Computed values

## alpha-aluminium oxide, substitutional Y on the Al site paired with substitutional C on the O site, charge 0, spin 1, about C1 symmetry, nucleus: Al with 5 O at 1.86 to 1.99 Å and 1 C at 1.96 Å, 1.96 Å from the atom with the most spin
PBEsol on HSE06 geometries results
remark: the isotropic part lacks core polarization
²⁷Al isotropic hyperfine coupling constant: 17.7 MHz
²⁷Al anisotropic hyperfine constant b (A∥ = a + 2b): 4.41 MHz

## wurtzite AlN (P63mc), Li on Al's site next to interstitial H, charge +1, spin 1, about Cs symmetry, nucleus: Al with 4 N at 1.87 to 1.90 Å, 1.9 Å from the atom with the most spin, mean of 4 alike
PBEsol on HSE06 geometries results
remark: the ground state is unsure; the isotropic part lacks core polarization
²⁷Al isotropic hyperfine coupling constant: -10.6 MHz
²⁷Al anisotropic hyperfine constant b (A∥ = a + 2b): 0.45 MHz